Computed values

Q: What does r2SCAN+rVV10 give for a lone Ge adatom on TiN(111) with a complete NH adlayer where the next N atoms would sit (remark: an idealized termination)?
A: The minimum adatom–N distance at the TS of the lowest-barrier hop is 1.90 Å, the hTS of the easiest hop (zero at the clean surface's outermost atom) is 0.46 Å, the atoms-in-molecules (AIM) charge at the saddle point of the minimum-barrier hop is 1.00 e and the adatom spin moment magnitude (Hirshfeld) at the lowest-barrier hopping saddle point is 0.00 Bohr magnetons.